{"compound": "rhombohedral TlLaSeTe", "space_group": "#160", "system": "(11-20)-oriented surface, film 6.7 angstroms in thickness", "method": "GW (G0W0 from r2SCAN)", "calculated E_g [eV]": 2.57}
{"compound": "PdCu4", "space_group": "C2/m", "system": "(010) surface, 7.3 Å film", "method": "DFT-r2SCAN", "calculated E_g [eV]": 0.00}
{"compound": "tetragonal ordered Ge0.2Si0.8", "space_group": "#141", "system": "(001)-oriented surface, H-terminated 13.7 Å slab", "method": "DFT-HSE06", "calculated E_g [eV]": 1.53, "measured": "Ge0.2Si0.8 (alloy, amorphous): optical gap 1.62 eV (film, hydrogenated (a-Si1-xGex:H), glow discharge)"}
{"compound": "CaMnF6", "space_group": "C2/m", "system": "(100) surface, 7.8 Å film", "method": "HSEsol", "calculated E_g [eV]": 5.16}
{"compound": "Zr3AuC", "space_group": "Cmcm", "system": "(110) surface, 6.5 Å film", "method": "DFT-HSE06", "calculated E_g [eV]": 0.00}
{"compound": "monoclinic NiPd3Fe4", "space_group": "#12", "system": "(010)-oriented surface, film 6.8 angstroms in thickness", "method": "DFT-PBEsol", "calculated E_g [eV]": 0.00}
{"compound": "ordered Mg2Si0.25Sn0.75", "system": "(111) slab, thickness: approx. 12 Å", "method": "DFT (LDA)", "calculated E_g [eV]": 0.19}
{"compound": "tetragonal Au4TiMg", "space_group": "#123", "system": "(110)-oriented surface, film 7.2 angstroms in thickness", "method": "HSE12s", "calculated E_g [eV]": 0.00}